Computed values

WO$_{3}$ in P6$_{3}$cm
functional: G₀W₀@r2SCAN
computed QP gap at the G0W0 level: 3.51 eV
expt.: WO3 (P21/c): band gap = 2.6 eV (n-type)

YBi$_{2}$ReO$_{8}$ in P$\bar{1}$
functional: G₀W₀@r2SCAN
computed QP gap at the G0W0 level: 3.83 eV